DFT results

ordered Ga<sub>0.125</sub>Al<sub>0.875</sub>N in #8, germanium on the gallium site (GeGa), an ordered alloy; DD-RSH-CAM (remark: this charge state isn't settled); d<sub>min</sub>(Ge–N), q = +1: 1.86 angstrom; displacement of Ge from the lattice site in charge state +1: 0.00 angstrom; d<sub>min</sub>(Ge–N), q = -1: 1.98 angstrom; displacement of Ge from the lattice site in charge state -1: 0.01 angstrom